Simulation summary

α-cristobalite SiO₂(101) surface with 4.9 single silanol groups per nm², band of the Si-O stretch of O bonded to Ru and Si (one mode per cell) at the reacting site after the step O-H* + RuCpEt(CO)2 → O-Ru(C5H5)(CO)2* + C2H6, 1.6 nm² cell; PBEsol (remark: not checked against measurements; the product may have lower forms); infrared intensity per cell for polarization perpendicular to the surface: 330 km/mol